r2SCAN+rVV10 gives the reaction O-H* + Hf(NO3)4 → O-Hf(NO3)3* + HNO3 on amorphous SiO2 surface with an OH density of 4.1 nm⁻² (slab cell with a surface area of 1.45 nm²) (remark: one patch of a glass that a learned potential made; the slab has a lower form) a length of the new Hf-O bond in the product of 1.92 Å.